Simulation summary

* NbTaCN (P3m1, No. 156), 2/2 superlattice: WC computed bandgap energy 0.0 eV